Simulation summary

Formula & Space group & System & Theory & Result \\
\hline
Na₂CuRhCl₆ & No. 146 & - & DFT-r2SCAN & lowest optical phonon at the zone centre (negative if imaginary) 65.45 cm⁻¹ \\
ordered Cd₀.₂₅Hg₀.₂₅Zn₀.₅S & No. 160 & - & Stillinger-Weber (force field) & lowest optical phonon at the zone centre (negative if imaginary) 48.65 cm⁻¹ \\
PdNi₈ & No. 139 & - & PET-OMat-S (machine-learned potential) & lowest optical phonon at the zone centre (negative if imaginary) 148.6 cm⁻¹ \\
ordered In₀.₈Ga₀.₂P₀.₈As₀.₂ & No. 119 & P = 1 GPa & DFT-HSE06 & lowest optical phonon at the zone centre (negative if imaginary) 50.35 cm⁻¹ \\
chalcopyrite AgAlS2 & I-42d & -1.2% biaxial strain in the (110) plane & DFT-r2SCAN & lowest optical phonon at the zone centre (negative if imaginary) 32.81 cm⁻¹ \\
LiHF & No. 12 & - & DFT-r2SCAN & lowest optical phonon at the zone centre (negative if imaginary) 178.9 cm⁻¹; mean electronic relative permittivity 1.873; long-wavelength refractive index (mean over directions) 1.369 \\
CoIrAg & No. 107 & using the CoNiAg cell parameters & DFT-r2SCAN & lowest optical phonon at the zone centre (negative if imaginary) 127.5 cm⁻¹ \\
V₃Pd & No. 65 & - & SevenNet-l3i5 (machine-learned potential) & lowest optical phonon at the zone centre (negative if imaginary) 37.78 cm⁻¹ \\